Simulation summary

Q: What does DFT (PBE) give for FeAl2B6 (R-3m)?
A: The B<sub>0</sub> is 206 GPa.

Task: estimate the MACE-MPA-0+D3(BJ) (machine-learned potential) result for LiAgCl2 (P4/mmm).
Answer: E<sub>mix</sub> (ref. LiCl and AgCl, both Fm-3m) 43.48 meV per atom

Q: What does rev-vdW-DF2 give for Ge<sub>4</sub>AsS<sub>2</sub>Cl (Pm, monoclinic)?
A: The average nearest-neighbor distance around Ge (CN = 3) is 2.510 angstrom.

Task: estimate the DFT (PBEsol) result for a neutral Mn vacancy in LiMnO2 (Fddd) (32-atom cell, from the pure elements).
Answer: defect formation enthalpy ΔH<sub>f</sub> 2.0 eV